DFT results

LAK on r²SCAN geometries gives tantalum-doped Ga<sub>2</sub>O<sub>3</sub> in the α (R-3c) phase (Ta on 6.25% of Ga sites, 2.6×10²¹ Ta atoms per cm³) (periodic array of neutral dopants, at the undoped r2SCAN lattice, no spin-orbit coupling) (remark: not checked against measurements; dopant states pin the Fermi level, so the carrier count is an estimate) a Fermi level above the conduction band edge (undoped host with as many electrons in rigid bands) of 0.760 eV and a density of states at the Fermi level (undoped host with as many electrons in rigid bands) of 1.2e+21 per eV per cm³.

TASK on r²SCAN geometries gives 3C-SiC (F-43m) with S on 3.12% of the C sites (1.5×10²¹ cm⁻³) (periodic array of neutral dopants, at the undoped r2SCAN lattice, no spin-orbit coupling) (remark: not checked against measurements; the Fermi level is uncertain) a Fermi level above the conduction band edge of 0.860 eV.

LAK on r²SCAN geometries predicts that InAlP<sub>2</sub> in the P-4m2 structure with 6.25% substitution of In by Si (6.8×10²⁰ cm⁻³) (ordered alloy, periodic array of neutral dopants, at the undoped r2SCAN lattice, no spin-orbit coupling) (remark: not checked against measurements; the sampled k-points may miss some valleys) has a Fermi level above the conduction band edge (undoped host with as many electrons in jellium) of 0.247 eV.

TASK on r²SCAN geometries predicts that heavily doped InSb (F-43m) with 3.12% substitution of In by Sn ([Sn] = 4.5×10²⁰ cm⁻³) (periodic array of neutral dopants, at the undoped r2SCAN+rVV10 lattice, no spin-orbit coupling) (remark: not checked against measurements) has a Fermi level above the conduction band edge (undoped host with as many electrons in rigid bands) of 0.994 eV and a density of states at the Fermi level (undoped host with as many electrons in rigid bands) of 2.8e+21 per eV per cm³.

TASK on r²SCAN geometries gives α-Ga2O3 (R-3c) with Ge on 6.25% of the Ga sites (2.6×10²¹ cm⁻³) (periodic array of neutral dopants, at the undoped r2SCAN lattice, no spin-orbit coupling) (remark: not checked against measurements) a Fermi level above the conduction band edge (undoped host with as many electrons in rigid bands) of 1.726 eV and a density of states at the Fermi level (undoped host with as many electrons in rigid bands) of 3.1e+21 per eV per cm³.

HSE06 on r²SCAN geometries predicts that hexagonal SiC (4H, P6₃mc) containing 7.6×10²⁰ Bi atoms/cm³ in place of 1.56% of the C atoms (periodic array of neutral dopants, site beside 4 Si (hexagonal), at the undoped r2SCAN lattice, site symmetry 3m, no spin-orbit coupling) (remark: not checked against measurements; another form is close in energy, and other methods may prefer it) has a Fermi level above the conduction band edge (undoped host with as many electrons in jellium) of 0.291 eV.

TASK on r²SCAN geometries gives hafnium-doped Ga<sub>2</sub>O<sub>3</sub> in the α (R-3c) phase (Hf on 6.25% of Ga sites, 2.6×10²¹ Hf atoms per cm³) (periodic array of neutral dopants, at the undoped r2SCAN lattice, no spin-orbit coupling) (remark: not checked against measurements) a Fermi level above the conduction band edge (undoped host with as many electrons in jellium) of 1.740 eV.

TASK on r²SCAN geometries predicts that ZnO (space group P63mc) doped with 2.6×10²¹ cm⁻³ P (6.25% of the Zn sublattice) (periodic array of neutral dopants, at the undoped r2SCAN lattice, site symmetry m, no spin-orbit coupling) (remark: not checked against measurements; the Fermi level is uncertain) has a Fermi level above the conduction band edge of 1.274 eV.

TASK on r²SCAN geometries gives heavily doped AlP (F-43m) with 3.12% substitution of Al by Sn ([Sn] = 7.6×10²⁰ cm⁻³) (periodic array of neutral dopants, at the undoped r2SCAN lattice, no spin-orbit coupling) (remark: not checked against measurements) a Fermi level above the conduction band edge (undoped host with as many electrons in rigid bands) of 0.370 eV and a density of states at the Fermi level (undoped host with as many electrons in rigid bands) of 3.5e+21 per eV per cm³.

HSE06 on r²SCAN geometries predicts that Si<sub>3</sub>Ge in the P-4m2 structure with 3.12% substitution of Ge by Bi (3.8×10²⁰ cm⁻³) (ordered alloy, periodic array of neutral dopants, at the undoped r2SCAN lattice, no spin-orbit coupling) (remark: not checked against measurements; the Fermi level is uncertain; the sampled k-points may miss some valleys) has a Fermi level above the conduction band edge of 0.335 eV.

DFT-r2SCAN gives In<sub>2</sub>O<sub>3</sub> (space group Ia-3) with 6.25% of the In atoms replaced by Ce (1.9×10²¹ cm⁻³) (periodic array of neutral dopants, site beside 6 O, at the undoped r2SCAN lattice, site symmetry 2, no spin-orbit coupling) (remark: not checked against measurements; another form is close in energy, and other methods may prefer it; dopant states pin the Fermi level, so the carrier count is an estimate) a Fermi level above the conduction band edge (undoped host with as many electrons in rigid bands) of 1.007 eV and a density of states at the Fermi level (undoped host with as many electrons in rigid bands) of 1.3e+21 per eV per cm³.

DFT-r2SCAN gives ZnTe (F-43m) with Cl on 6.25% of the Te sites (1.1×10²¹ cm⁻³) (periodic array of neutral dopants, at the undoped r2SCAN+rVV10 lattice, no spin-orbit coupling) (remark: not checked against measurements) a Fermi level above the conduction band edge (undoped host with as many electrons in rigid bands) of 0.693 eV and a density of states at the Fermi level (undoped host with as many electrons in rigid bands) of 7.2e+21 per eV per cm³.

LAK on r²SCAN geometries predicts that ZnTe (space group F-43m) doped with Br to 1.1×10²¹ cm⁻³ (6.25% substitution of Te) (periodic array of neutral dopants, at the undoped r2SCAN+rVV10 lattice, no spin-orbit coupling) (remark: not checked against measurements; the Fermi level is uncertain; the sampled k-points may miss some valleys) has a Fermi level above the conduction band edge of 0.698 eV.

LAK on r²SCAN geometries predicts that Zn<sub>2</sub>SnO<sub>4</sub> (P<sub>4122</sub>) doped with 1.5×10^21 cm^-3 Sb on Zn sites (6.25% substitution) (periodic array of neutral dopants, site beside 4 O, at the undoped r2SCAN lattice, site symmetry 2, no spin-orbit coupling) (remark: not checked against measurements; the Fermi level is uncertain) has a Fermi level above the conduction band edge of 0.859 eV.

HSE06 on r²SCAN geometries gives MgZnO<sub>2</sub> (Pmc21) with 6.25% of the Mg sites occupied by Ga (1.3×10²¹ cm⁻³) (ordered alloy, periodic array of neutral dopants, at the undoped r2SCAN lattice, no spin-orbit coupling) (remark: not checked against measurements) a Fermi level above the conduction band edge (undoped host with as many electrons in jellium) of 1.144 eV.

TASK on r²SCAN geometries predicts that heavily doped GaP (F-43m) with 1.56% substitution of P by Se ([Se] = 3.9×10²⁰ cm⁻³) (periodic array of neutral dopants, at the undoped r2SCAN lattice, no spin-orbit coupling) (remark: not checked against measurements; the sampled k-points may miss some valleys) has a Fermi level above the conduction band edge of 0.142 eV.

LAK on r²SCAN geometries gives W-substituted cubic SrTiO<sub>3</sub> (Pm-3m) ([W] = 2.1×10²¹ cm⁻³, 12.5% of Ti sites) (periodic array of neutral dopants, at the undoped r2SCAN lattice, no spin-orbit coupling) (remark: not checked against measurements; the Fermi level is uncertain) a Fermi level above the conduction band edge of 0.459 eV.

TASK on r²SCAN geometries gives S-substituted cubic BN (F-43m) ([S] = 1.3×10²¹ cm⁻³, 1.56% of N sites) (periodic array of neutral dopants, at the undoped r2SCAN lattice, no spin-orbit coupling) (remark: not checked against measurements) a Fermi level above the conduction band edge of 0.488 eV.

HSE06 on r²SCAN+rVV10 geometries gives 2H-phase MoS<sub>2</sub> (P63/mmc) with 4.17% Re-for-Mo substitution (dopant concentration 7.7×10²⁰ cm⁻³) (bulk layered crystal, periodic array of neutral dopants, at the undoped r2SCAN+rVV10 lattice, no spin-orbit coupling) (remark: not checked against measurements; the sampled k-points may miss some valleys) a Fermi level above the conduction band edge (undoped host with as many electrons in jellium) of 0.083 eV.

TASK on r²SCAN geometries gives InGaZnO4 (R3m) with W on 4% of the In sites (4.9×10²⁰ cm⁻³) (crystal with Ga and Zn in separate layers, periodic array of neutral dopants, at the undoped r2SCAN lattice, site symmetry 3m, no spin-orbit coupling) (remark: not checked against measurements; dopant states pin the Fermi level, so the carrier count is an estimate) a Fermi level above the conduction band edge (undoped host with as many electrons in rigid bands) of 0.356 eV and a density of states at the Fermi level (undoped host with as many electrons in rigid bands) of 7e+20 per eV per cm³.

DFT-r2SCAN gives hafnium-doped Ga<sub>2</sub>O<sub>3</sub> in the α (R-3c) phase (Hf on 3.12% of Ga sites, 1.3×10²¹ Hf atoms per cm³) (periodic array of neutral dopants, at the undoped r2SCAN lattice, no spin-orbit coupling) (remark: not checked against measurements) a Fermi level above the conduction band edge of 1.244 eV.

HSE06 on r²SCAN geometries predicts that In<sub>2</sub>O<sub>3</sub> (space group Ia-3) with 4.17% of the O atoms replaced by Br (1.9×10²¹ cm⁻³) (periodic array of neutral dopants, at the undoped r2SCAN lattice, no spin-orbit coupling) (remark: not checked against measurements) has a Fermi level above the conduction band edge (undoped host with as many electrons in rigid bands) of 1.708 eV and a density of states at the Fermi level (undoped host with as many electrons in rigid bands) of 2.3e+21 per eV per cm³.

LAK on r²SCAN geometries predicts that GaP (F-43m) with Si on 1.56% of the Ga sites (3.9×10²⁰ cm⁻³) (periodic array of neutral dopants, at the undoped r2SCAN lattice, no spin-orbit coupling) (remark: not checked against measurements) has a Fermi level above the conduction band edge (undoped host with as many electrons in rigid bands) of 0.138 eV and a density of states at the Fermi level (undoped host with as many electrons in rigid bands) of 4.5e+21 per eV per cm³.

LAK on r²SCAN geometries gives heavily doped ZnTe (F-43m) with 3.12% substitution of Te by Br ([Br] = 5.6×10²⁰ cm⁻³) (periodic array of neutral dopants, at the undoped r2SCAN+rVV10 lattice, no spin-orbit coupling) (remark: not checked against measurements) a Fermi level above the conduction band edge (undoped host with as many electrons in rigid bands) of 0.483 eV and a density of states at the Fermi level (undoped host with as many electrons in rigid bands) of 4.2e+21 per eV per cm³.